Crystal; Symmetry; Method; Result
C₁₄H₁₇N₃; P1̄; r²SCAN+rVV10 shifted to the HSE06 gap; "direct optical absorption onset E_onset at 1 μm⁻¹ 3.52 eV; calculated absorption onset relative to the band gap 0.03 eV; direct optical absorption onset E_onset at 10 μm⁻¹ 3.56 eV; α_direct at λ = 589 nm 0.00 per μm; ideal PCE at 0.5 μm absorber thickness (direct transitions only) 1.2 %"
CsSrUCl₆; P3̄1c; r²SCAN+U; magnetization M 0.3 Bohr magnetons per atom
SrAu₆Ga₂; C2/m; r2SCAN; "small-sphere absorption in water over the 400–700 nm range 22 μm²/μm³; small-sphere absorption in water over the 700–1350 nm range 4.1 μm²/μm³"
La₂Pd₅Ge; I4mm; r2SCAN; "interband contribution to ε2 at 3 eV 13; interband contribution to ε2 at 5 eV 8.9"
Ag₂NiRhO₄; P2/m; r²SCAN+U; enthalpy of formation -0.8 eV/atom
NaLaCo4P4; P4/mmm; r2SCAN; "average Bader volume per Na atom 7.5 Å3; average Bader volume per La atom 21.0 Å3; average Bader volume per Co atom 11.6 Å3; average Bader volume per P atom 17.9 Å3"
Rb5CuP2; P63/mmc; r²SCAN+rVV10; "in-plane (ab) electron effective mass 0.36 m_0; effective electron mass in the c direction 0.23 m_0"
LaGaPo₂; R3̄m; r²SCAN shifted to the HSE06 gap with spin–orbit coupling; "calculated absorption onset relative to the band gap 0.87 eV; direct optical absorption onset E_onset at 10 μm⁻¹ 1.72 eV; α_direct at λ = 589 nm 31 per μm; ideal PCE at 0.5 μm absorber thickness (direct transitions only) 5.4 %"
RbKAgAs; Ama2; r²SCAN+rVV10 shifted to the HSE06 gap; "a-axis refractive index at 589 nm 3.48; RI at 589 nm (along b) 3.31; refractive index for 589 nm light polarised parallel to the c-axis 2.65"
ZrWGe; Pnma; r2SCAN; "interband contribution to ε2 at 3 eV 16; interband contribution to ε2 at 5 eV 11"
Hf2NbAu; P4/mmm; r2SCAN; "shear elastic modulus 36.5 GPa; elastic modulus 101 GPa; Poisson's ratio 0.38; calculated density 13.8 g/cc; B 143 GPa; universal anisotropy index A^U 3.9"
Li₃Ce₃PaSe₈; R3̄m; HSE06; calculated energy gap 1.6 eV
Y₃Mg₃C; Fd3̄m; r2SCAN; V/N 23 Å3/atom
BaSrZr₂O₆; Cmmm; r2SCAN; "hydrostatic pressure coefficient of the energy gap 10.4 meV/GPa; calculated slope of Eg versus the natural logarithm of volume -1.62 eV; calculated aV (lowest direct gap) -0.28 eV; B 156 GPa"
TlMoBr₅; P1̄; r²SCAN+U+rVV10; "nearest-neighbour Mo–Br distance 2.51 Å; nearest-neighbour Tl–Br distance 3.33 Å"
RbPd₂F₅; Imma; r2SCAN; splitting between the top valence band and the next same-spin band 0.59 eV